DFT results

Mo(CO)6 adsorbed on a full inhibitor layer of butyltrihydroxysilane (bound by Si(nBu)(OH)3 → SiC4H11O3* + ½ H2; 5.6 per nm²) on bare (100) face of TiN (in-plane cell area 1.78 nm², pressure of the gas 10 Pa) was studied in transition-state theory on rev-vdW-DF2//r²SCAN+rVV10 (remark: not checked against measurements; with estimated vibrations), where its base-10 logarithm of the equilibrium fractional coverage of the intact adsorbate at 250 °C, without reactions equals -10.9.
Within transition-state theory on HSE06-D3(BJ)//r²SCAN+rVV10, (cyclopentadienyl)trimethoxohafnium adsorbed on a full inhibitor layer of aniline (bound by aniline + OH* → C6H6N* + H2O; 4.2 per nm²) on amorphous HfO$_2$ with 6.7 OH/nm² (supercell area of 1.19 nm²) (remark: not checked against measurements; one patch of a glass that a learned potential made; with estimated vibrations) is found to have an activation energy of non-dissociative desorption at 250 °C (Arrhenius) of 0.62 eV, a log10(k$_{des}$/s⁻¹) for molecular desorption at 150 °C of 10.9 and a log10(k$_{des}$/s⁻¹) for molecular desorption at 250 °C of 12.3.
H2 adsorbed on a full inhibitor layer of CF3COOH (bound by CF3COOH + OH* → C2O2F3* + H2O; 3.4 per nm²) on amorphous SiO$_2$ with 4.1 OH/nm² (supercell area of 1.45 nm²) was studied in transition-state theory on ωB97M-V//r²SCAN+rVV10 (remark: r2SCAN+rVV10 missed its lab check on layers' densities and losses; one patch of a glass that a learned potential made; the slab has a lower form), where its activation energy of non-dissociative desorption at 250 °C (Arrhenius) equals 0.02 eV, its log10(k$_{des}$/s⁻¹) for molecular desorption at 150 °C equals 12.3, its log10(k$_{des}$/s⁻¹) for molecular desorption at 250 °C equals 12.4, its log10(k$_{des}$/s⁻¹) for molecular desorption at 350 °C equals 12.5 and its log10(k$_{des}$/s⁻¹) for molecular desorption at 450 °C equals 12.5.
Within transition-state theory on rev-vdW-DF2//r²SCAN+rVV10, the reaction [C2H3O2]* + WF6 → F* + [C2H3O2]WF5* at a full inhibitor layer of acetic acid (bound by AcOH → C2H3O2* + ½ H2; 7.4 per nm²), less one molecule per cell, on clean W(110) (in-plane cell area 1.48 nm², pressure of the gas 10 Pa) (remark: not checked against measurements; a higher saddle may lie on the way; an unconfirmed saddle; the adsorbed precursor is ionized, so this holds only at about one per cell; with estimated vibrations) is found to have an Arrhenius activation energy at 400 °C, relative to the adsorbed state of 3.04 eV, a common logarithm of the forward reaction rate coefficient (per second, from the adsorbed state) at 400 °C of -11.7 and a log10 of the site-normalized forward reaction rate in s⁻¹ at 400 °C, treating the reaction as irreversible of -16.8.
The reaction Hf(NMe2)4 → HfC8H24N4(H)* (in which its N bonds to the surface's H, with what it took from the surface in brackets; Hf(NMe2)4 = tetrakis(dimethylamido)hafnium) on Ru(0001), with a full layer of H in fcc hollows (1.01 nm² cell, gas at 10 Pa) was studied in transition-state theory on optB88-vdW//r²SCAN+rVV10 (remark: r2SCAN+rVV10 missed its lab check on sticking probabilities; another reaction may be faster), where its Arrhenius activation energy at 250 °C, relative to the adsorbed state equals 0.56 eV, its common logarithm of the forward reaction rate coefficient (per second, from the adsorbed state) at 250 °C equals 8.6, its log10 of the back-reaction rate constant in s⁻¹ at 250 °C equals 7.0 and its log10 of the site-normalized forward reaction rate in s⁻¹ at 250 °C, treating the reaction as irreversible equals 3.0.